Computed values

Compound; Symmetry; System; Functional; Remark; Result
gas-phase dissociative ionization e⁻ + Fe(CO)4(SMe2) → Fe(CO)3(SMe2)⁺ + CO + 2 e⁻; -; -; ωB97M-V//ωB97X-D3(BJ); "not checked against measurements; far from the other functionals; the double hybrid and the other functionals disagree; a ground state's spin is unsure"; E_th (thermochemical, 0 K) 7.41 eV
gaseous PtF6; -; name: platinum hexafluoride; ωB97M-V//ωB97X-D3(BJ); -; "F 2p weight in the hole orbital created by vertical ionization 59 %; Pt 5d weight in the hole orbital created by vertical ionization 40 %; root-mean-square radius of the orbital emptied on vertical ionisation 1.6 Å"
rock-salt magnesium oxide; -; substitutional phosphorus impurity at the magnesium site, [defect] = 1×10²⁰ cm⁻³, q = +3, ignoring scattering from mobile carriers; r²SCAN + T-matrix and Boltzmann transport; "this method missed its lab check on dopants that give free carriers; the defect's scattering is probably a little low"; "lattice thermal conductivity suppression (1 − κ_L/κ_L,0) at 300 K 22 %; increase in inverse thermal conductivity at 300 K 5.2 m K/kW"
gas-phase ion-pair formation e⁻ + SnEt2Cl2 → SnEtCl2⁻ + C2H5⁺ + e⁻; -; -; r²SCAN-D4//ωB97X-D3(BJ); not checked against measurements; E_th (thermochemical, 0 K) 7.72 eV
scission of NiCl₂* into NiCl* and Cl* on the (100) face of the δ phase of Ni₂Si terminated by Ni (axes b < a < c); -; -; r²SCAN+rVV10//rev-vdW-DF2; this method puts whole depositions too far uphill; ΔE_r (each adsorbed species calculated separately) -0.25 eV
RhI₃(ads) → RhI₂(ads) + I(ads) on Si-terminated RhSi(011) (MnP type, axes b < a < c); -; -; optB88-vdW//rev-vdW-DF2; the same calculation in rev-vdW-DF2 missed its lab check; "E_a from the adsorbed reactant 0.11 eV; apparent activation energy relative to the gas-phase reactant -4.94 eV"
amorphous indium gallium zinc oxide with an atomic ratio of In:Ga:Zn = 5:1:3; -; "Zn atom (bonded to 5 O; to 4 O without the defect; 3.24 Å from the defect) at an O vacancy (charge 0; the missing O was bonded to 4 In; nearest metals In at 1.7 Å, In at 1.9 Å, In at 2.1 Å, In at 2.6 Å and Zn at 3.2 Å)"; LAK on r²SCAN geometries; "such values missed their lab check; a learned potential made the glass; it may ionize in a larger cell"; ⁶⁷Zn quadrupolar coupling constant C_Q 8.8 MHz
pair of neutral Ne and Sb atoms in vacuum; -; state: lowest found, energy reference: free atoms; scalar-relativistic CCSD(T); not checked against measurements; "E_int at R = 1.8 Å 4.131 eV; E_int at R = 2 Å 2.584 eV; E_int at R = 2.2 Å 1.459 eV; E_int at R = 2.4 Å 0.813 eV; E_int at R = 2.6 Å 0.444 eV; E_int at R = 2.8 Å 0.237 eV"
initial complex formed between BCl₃ and NH₃ in the gas phase before protolytic cleavage to BCl₂NH₂ and HCl; -; singlet state; ωB97X-D3(BJ); -; "d(H–Cl) for the bond formed by the reaction 2.88 Å; MBO of the H–Cl bond that forms in the reaction 0.00"
tetragonal Al4 Ca1; No. 139; aluminum-on-calcium antisite; r2SCAN; -; "relaxation volume in a 180-site supercell -2.2 Å3; minimum interatomic distance between the defect atom and Al 2.90 Å; Al defect-atom offset from the site center, Δr 0.65 Å"
Heusler MgNi₂In; -; -; r²SCAN + Boltzmann transport; this method missed its lab check; "electron mean free path at 295 K, ρλ/ρ_ph 11.9 nm; λ_e (current-weighted, T = 295 K) 15.9 nm"
reaction Ru(acac)2(CO)2(g) + 8/3 SiH2I2(g) → RuSi(s) + SiI4(g) + 2 CH3CHO(g) + 4/3 CH3CCH(g) + 2/3 SiI2(g) + 4 CO(g) + 3 H2(g); -; acac: acetylacetonate; optB88-vdW//rev-vdW-DF2; this method missed its lab check, putting depositions too far uphill; "electronic reaction energy ΔE_r 7.75 eV; Gibbs reaction energy at 200 °C, all gases at 1 bar each 1.09 eV; Gibbs reaction energy at 300 °C, all gases at 1 bar each -0.14 eV; Gibbs reaction energy at 400 °C, all gases at 1 bar each -1.36 eV"